Simulation summary

According to r²SCAN, intermetallic HoMgIn (P-62m, hexagonal) has an occupation n_5d per Ho atom of 2.1, a mean energy of the filled holmium 5d states measured from the Fermi level of -1.89 eV, an occupation n_5s per In atom of 1.3, a mean energy of the filled indium 5s states measured from the Fermi level of -6.07 eV, an occupation n_5p per In atom of 3.2 and a mean energy of the filled indium 5p states measured from the Fermi level of -2.05 eV.
At the r²SCAN level, PbGe4O9 (C2) shows an average Bader volume per Pb atom of 23.0 Å^3, an average Bader volume per Ge atom of 7.1 Å^3 and an average Bader volume per O atom of 14.1 Å^3.
According to r²SCAN+rVV10, Ba2AlTe4 (P21/m) has an ω_p of 3.00 eV, an rms Fermi velocity ⟨v_F²⟩^(1/2) of 13.4 ×10⁵ m/s, a product of resistivity and mean free path of 73.0 ×10⁻¹⁶ Ω m², a ħω_p,min of 0.10 eV, a maximum plasma energy ħω_p of 5.20 eV and a ρλ along the most favorable axis of 24.3 ×10⁻¹⁶ Ω m².
According to r²SCAN, Rb3K2ReO6 (C2/m) has a distance to the convex hull of 0.0 meV atom⁻¹, a cohesive energy (E_coh) of 4.18 eV atom⁻¹, a calculated density of 4.82 g/cm3 and a spin-orbit-corrected formation energy per atom of -1.800 eV atom⁻¹.